{"formula": "ordered Sr₀.₅Ca₀.₅HfO₃", "sg": "#121", "xc": "DFT (r2SCAN)", "electron effective mass m* [m_e]": 0.79}
{"formula": "ordered Sn₀.₅Si₀.₅O₂", "sg": "#149", "case": "-1.5% biaxial strain in the (0001) plane", "xc": "DFT (r2SCAN)", "electron effective mass m* [m_e]": 0.61}
{"formula": "C8H16N2O8S2", "sg": "P-1", "xc": "HISS", "electron effective mass m* [m_e]": 3.79}
{"formula": "InKC₂O₆", "sg": "#148", "xc": "mBEEF", "remark": "doubtful", "electron effective mass m* [m_e]": 1.01}
{"formula": "C₄O₆", "sg": "#14", "xc": "PBEsol+D3(BJ)", "electron effective mass m* [m_e]": 0.77}
{"formula": "C4H12Si", "sg": "Pnma", "case": "at 8 GPa", "xc": "rVV10", "electron effective mass m* [m_e]": 0.61}
{"formula": "CaSnO3", "sg": "R-3", "case": "+1.5% shear strain between [0001] and [1-100]", "xc": "DFT (PBEsol)", "electron effective mass m* [m_e]": 0.37}
{"formula": "AlLu₄SiNO₈", "sg": "#14", "xc": "BLYP", "electron effective mass m* [m_e]": 0.45}